a-Si3N4 surface bearing 4.3 NH2 groups and 4.3 NH groups per nm², MoCl5 adsorbed on a full inhibitor layer of 1,2-ethanedithiol (bound by ethanedithiol + NH2* → C2H5S2* + NH3; 3.4 per nm²), supercell area of 1.16 nm² by r2SCAN+rVV10 (remark: one patch of a glass that a learned potential made; the reference layer relaxed to a lower form; the slab has a lower form) -> nearest-neighbor distance from the molecule's Mo to inhibitor S 2.67 Å, h(Mo) of the precursor above the uppermost heavy atom of the unperturbed layer 1.9 Å, net Bader charge of the adsorbed molecule -0.20 e
the reaction BN* → B* + N* on Rh(211) by optB88-vdW//rev-vdW-DF2 (remark: the same calculation in rev-vdW-DF2 missed its lab check) -> activation energy (E_a) relative to the adsorbed reactant state 1.28 eV
Si (space group P63/mmc), growth-type intrinsic stacking fault (I1) on (0001) by r²SCAN (remark: not checked against measurements) -> fault energy per unit area -41.6 mJ/m², unrelaxed fault energy -39.3 mJ/m²
bare amorphous HfO2, etch step HCl(g) → Cl (on 1 Hf) + H (on 1 O) (HCl splitting its H-Cl bond, starting over Hf and O), 1.19 nm² cell by r2SCAN+rVV10 (remark: one patch of a glass that a learned potential made) -> zero-point energy contribution to the adsorption energy prior to reaction 0.04 eV, change in zero-point energy from the separated reactants to the product 0.14 eV
GaInO4Zn (space group P2/m), O_i-Si_Ga pair, Ga and Zn ordered in rows, charge 0, spin 1/2, about C1 symmetry, nucleus: O with 2 Ga at 1.86 to 2.10 Å and 2 Zn at 1.93 to 2.01 Å, 4.61 Å from the atom with the most spin by HSE (remark: this charge is never the stable one) -> atomic p spin population ρ_p (PAW sphere) 0.020 electrons
polar orthorhombic (Pca21) HfO2 with Te on 12.5% of the cation sites, stress-free, one quasi-random Hf28Te4O64 cell, uniform polarization reversal with the polar and spacer layers swapping roles by r2SCAN+rVV10 -> V‡ per cation site 36.90 Å³, calculated E_g (at the transition state) 3.63 eV
the gas-phase protolysis CoCl2 + HI → CoClI + HCl by collision-limit rate theory on PBE0-D3(BJ)//ωB97X-D3(BJ) (remark: the same calculation in ωB97M-V missed its lab check on rates; no saddle was found, and the real rate may be far lower) -> log10 k_∞ at 100 °C (upper limit, k_∞ in cm³ molecule⁻¹ s⁻¹) -9.6, log10 k_∞ at 200 °C (upper limit, k_∞ in cm³ molecule⁻¹ s⁻¹) -9.5, log10 k_∞ at 300 °C (upper limit, k_∞ in cm³ molecule⁻¹ s⁻¹) -9.5, log10 k_∞ at 400 °C (upper limit, k_∞ in cm³ molecule⁻¹ s⁻¹) -9.4
wurtzite AlN with Zn on 12.5% of the cation sites and Ge on 12.5% of the cation sites, stress-free, one quasi-random Al36Zn6Ge6N48 cell by r²SCAN -> ε_11^S (static, ⊥ c) 8.53, ε_33^S (static) 9.80
gas-phase dissociation AuMe(N2)⁻ → Au(N2)⁻ + CH3 by ωB97M-V//ωB97X-D3(BJ) (remark: not checked against measurements) -> 0 K dissociation energy 1.21 eV
Gd-doped wurtzite Ga0.75Sc0.25N with Gd on 12.5% of cation sites, unstressed, disorder represented by a single Ga30Sc12Gd6N48 quasirandom cell by r²SCAN (remark: not checked against measurements) -> open-circuit LA velocity along c, v_L^D 6.42 km/s
Cl substituting for Si at the coincidence interface of C54 TiSi2(001) with Si-terminated 3C-SiC(111), area per solute 0.59 nm², commensurate at 3:7 surface cells, twist angle of 10.7°, in-plane strains of 1.6% and 1% in SiC, lattice axes labelled a < b < c by r²SCAN (remark: this method missed its lab check; an idealized interface, with no sites tried inside the SiC) -> solute-induced change in the work of separation per solute atom in the Rice-Wang model, solute on the TiSi2 side after fracture (negative = embrittling) -2.33 eV, ΔW_sep (solute on the TiSi2 fracture surface) -0.63 J m⁻²
Ta(cyclo[CCHCHCHCH]) adsorbed on N-terminated ε-TaN(10-11) by rev-vdW-DF2 -> minimum bond length from adsorbed-species tantalum to surface nitrogen 2.03 Å, shortest adsorbate-surface Ta-Ta bond length 2.79 Å, minimum bond length from adsorbed-species carbon to surface tantalum 2.24 Å, longest Ta-C bond length in the adsorbate 2.46 Å, length of the longest C-C bond within the adsorbed species 1.48 Å